compound; symmetry; system; theory; remark; κ_ph at 300 K for a 20 nm phonon-boundary scattering length [W m⁻¹ K⁻¹]; κ_ph at 300 K for a 100 nm phonon-boundary scattering length [W m⁻¹ K⁻¹]; κ_ph at 300 K for a 1000 nm phonon-boundary scattering length [W m⁻¹ K⁻¹]
4H-SiC; P63mc; interstitial W, 4H polytype, neutral, 1e20 defects/cm³, averaged over directions; PBEsol (partly with r2SCAN force constants) + T-matrix and Boltzmann transport; "the same calculation in r2SCAN missed its lab check; from a small supercell, whose images affect the defect strongly; the force constants are rough"; 19.1; 32.8; 47.5